## monoclinic K2SnSi3O9·H2O (space group P21/c), (012) surface plane
r²SCAN results
surface energy: 1.10 J/m²

## Li3Rh (space group Fm-3m)
r2SCAN, intrinsic part, bands filled at 300 K results
spin Hall conductivity in r2SCAN: 539 ħ/e S/cm
spin Hall conductivity in r2SCAN with the spin along its own flow: 0 ħ/e S/cm